First-principles data

At the r2SCAN level, the crystalline W3MoC4/zirconia interface (remark: a learned potential made the glass; this method failed its lab check) shows an effective work function of 4.222 eV.
According to r2SCAN, the largely disordered Ti3Ni/zirconia interface (remark: a learned potential made the glass; this method failed its lab check) has an effective work function of 3.610 eV.
According to r2SCAN, the crystalline Ru3Mo/alumina interface (remark: a learned potential made the glass; this method failed its lab check) has an effective work function of 4.607 eV.
According to r2SCAN, the Co3Ti/alumina interface (remark: a learned potential made the glass; this method failed a lab check: effective work function on HfO₂) has an effective work function of 4.199 eV.
According to r2SCAN, the Cd3Bi/zirconia interface (remark: a learned potential made the glass; this method failed a lab check: effective work function on HfO₂) has an effective work function of 4.029 eV.
According to r2SCAN, crystalline Ti3Hf on amorphous ZrO2 with 7 O/nm² between them (remark: a learned potential made the glass; this method failed its lab check) has an effective work function of 3.508 eV.
At the r2SCAN level, the crystalline Hf3TaN4/hafnium oxide interface (remark: a learned potential made the glass; this method failed its lab check) shows an effective work function of 4.354 eV.
According to r2SCAN, the Ba3Mo/zirconia interface (remark: a learned potential made the glass; this method failed a lab check: effective work function on HfO₂) has an effective work function of 3.555 eV.
According to r2SCAN, the crystalline Ir3Pd/zirconia interface (remark: a learned potential made the glass; this method failed its lab check) has an effective work function of 4.948 eV.
According to r2SCAN, the crystalline TaTi/zirconia interface, with 7 interfacial O atoms per nm² (remark: a learned potential made the glass; this method failed its lab check) has an effective work function of 3.678 eV.
At the r2SCAN level, the largely disordered RuSc/zirconia interface (remark: a learned potential made the glass; this method failed its lab check) shows an effective work function of 3.601 eV.
According to r2SCAN, the crystalline Al3Hf/alumina interface, with 2 interfacial O atoms per nm² (remark: a learned potential made the glass; this method failed its lab check) has an effective work function of 3.497 eV.
At the r2SCAN level, the largely disordered RuSr/zirconia interface, with 2 interfacial O atoms per nm² (remark: a learned potential made the glass; this method failed its lab check) shows an effective work function of 3.573 eV.
At the r2SCAN level, the crystalline MoZrC2/zirconia interface (remark: a learned potential made the glass; this method failed its lab check) shows an effective work function of 4.144 eV.
According to r2SCAN, the crystalline HfAlN2/hafnium oxide interface (remark: a learned potential made the glass; this method failed its lab check) has an effective work function of 3.537 eV.
According to r2SCAN, Mn3Co on amorphous SiO2 (remark: a learned potential made the glass) has an effective work function of 4.301 eV, a vacuum WF of the gate electrode with the dielectric removed of 4.521 eV and an unrelaxed interfacial separation energy per unit area of 0.924 J/m2.